crystal  space group  system  method  remark  computed band gap [eV]  experiment
hexagonal Pt₂B  P6₃/mmc  -  LDA  -  0.00  -
monoclinic sodium metaantimonite  C2/c  -  DD-RSH-CAM  -  3.29  -
monoclinic In₄Sb₃P  Cm  uniaxial strain ε = +1% along [001]  HSE06  -  0.00  -
BaMnAs  P4/nmm  -  PBEsol+SOC  -  0.00  -
tetragonal BaCa₂MgO  P4/mmm  fixed BaSr₂MgO cell  r2SCAN  -  0.00  -
orthorhombic cadmium diphosphide  -  uniaxial strain ε = -0.5% along [010]  PBEsol  -  1.33  unstrained CdP2 (phase not stated): band gap 1.93 eV (approximate)
AgAuSn2  P4/mmm  on the lattice of AgInSn2  HSEsol  -  0.00  -
rhombohedral InBNAs  R3m  sheared by +3% between the [1-100] and [0001] axes  HISS  doubtful  0.51  -
trigonal YIn₂S₃  P-3m1  fixed YSc₂S₃ cell  HSE06  -  0.00  -
cubic Y₃InN  Pm-3m  -  PBEsol  -  0.00  -
orthorhombic TiRh₂Sn  Fmmm  -  HSE06  -  0.00  -
orthorhombic InAl₂N₃  Imm2  (010) in-plane biaxial strain of +1%, no out-of-plane cell relaxation  GAM  -  1.68  -